Simulation summary

## Ba3SbBO3 (space group P63/mmc)
DD-RSH-CAM with spin-orbit coupling results
calculated band gap: 2.79 eV

## Hf3Ca8GeO16 (space group P21/m)
HSE06 results
calculated band gap: 5.29 eV

## Al3CuPN5 (space group C2221)
DD-RSH-CAM with spin-orbit coupling results
calculated band gap: 3.87 eV

## Mg2Cu8GdKSi4Te4Se12 (space group Pm)
HSE06 results
calculated band gap: 1.58 eV